Computed values

With DFT-r2SCAN, we obtain for Nb3Mo5 [Im-3m] a W_adh with Ru(0001) (DFT, r²SCAN) of 4.31 J/m² and a wetting ratio Wad/2γ with Ru(0001) (r²SCAN) of 0.766. With DFT-r2SCAN, we obtain for Pr3NiTe [P21/m] a W_adh with Ru(0001) (DFT, r²SCAN) of 2.21 J/m², an interface energy γ_int with the (0001) face of ruthenium from r²SCAN of 1.13 J/m² and a wetting ratio Wad/2γ with Ru(0001) (r²SCAN) of 0.393. Calculations on Zr2Zn2Al [I4/mmm, #139] (partner: Ru(0001)) with DFT-r2SCAN yield a W_adh with Ru(0001) (DFT, r²SCAN) of 2.92 J/m², a wetting ratio Wad/2γ with Ru(0001) (r²SCAN) of 0.519 and an interface energy γ_int with the (0001) face of ruthenium from r²SCAN of 1.25 J/m².